When monoclinic TiMo2SnS8 (space group C2/m) is calculated with GFN1-xTB (tight binding), the density of states within about 0.4 eV of the Fermi energy is 0.669 states/eV per atom.

When rhombohedral MgTi4O8 (space group R-3m) (biaxial ε∥ = +1%, (0001) plane) is calculated with PBEsol, the density of states within about 0.4 eV of the Fermi energy is 0.330 states/eV per atom, the ΔE vs. the undeformed cell is 2.170 meV/atom and the direction-averaged in-plane stress σip (positive for tension) is 3.225 GPa.

We ran PBEsol on orthorhombic TiVO4 (space group Pmn2_1) (same cell size and shape as TiMnO4) and found that its density of states within about 0.4 eV of the Fermi energy is 0.318 states/eV per atom, its spin polarization ratio near the Fermi energy is 90.16 % and its highest spin moment of any atom is 0.760 μB.

When WTe2 (space group Pa-3) is calculated with rVV10, the density of states within about 0.4 eV of the Fermi energy is 1.348 states/eV per atom, the Hill shear modulus is 43.54 GPa, the aggregate Young's modulus Y (VRH) is 113.2 GPa, the energy difference ΔE with respect to the Pmn21 phase is 476.0 meV/atom, the Hill-averaged Poisson ratio is 0.300 and the polycrystalline longitudinal sound velocity is 4.030 km s⁻¹. In the lab, WTe2 (Pmn21) shows a Young's modulus of 149.1 GPa (monolayer).

When cubic Y2Mn2Se7 (space group Fd-3m) is calculated with LDA (remark: not the ground state), the density of states within about 0.4 eV of the Fermi energy is 0.312 states/eV per atom, the spin polarization ratio near the Fermi energy is 28.23 % and the highest spin moment of any atom is 3.452 μB.

When trigonal Ag2CuSn (space group P3m1) (at 6 GPa) is calculated with LDA (remark: doubtful), the density of states within about 0.4 eV of the Fermi energy is 0.307 states/eV per atom.

We ran rev-vdW-DF2 on Pd2Se3S (space group P21) (-1% biaxial strain in the (001) plane) and found that its density of states within about 0.4 eV of the Fermi energy is 0.166 states/eV per atom, its ΔE vs. the undeformed cell is 1.099 meV/atom and its direction-averaged in-plane stress σip (positive for tension) is -0.986 GPa.

When tetragonal SnZnSe2 (space group I4/mcm) is calculated with r2SCAN, the density of states within about 0.4 eV of the Fermi energy is 0.383 states/eV per atom.

When monoclinic Cu9InSn2 (space group P2) is calculated with PBEsol, the density of states within about 0.4 eV of the Fermi energy is 0.290 states/eV per atom.

When rhombohedral Cu3Co3O8 (space group R-3m) is calculated with MS2, the density of states within about 0.4 eV of the Fermi energy is 0.294 states/eV per atom, the spin polarization ratio near the Fermi energy is 36.56 % and the highest spin moment of any atom is 2.101 μB.

We ran r2SCAN on orthorhombic Ti3Hf2Nb3Si8 (space group Pmm2) and found that its density of states within about 0.4 eV of the Fermi energy is 0.504 states/eV per atom.

When hexagonal V2TaMoP4 (space group P-6m2) is calculated with PBEsol, the density of states within about 0.4 eV of the Fermi energy is 0.414 states/eV per atom.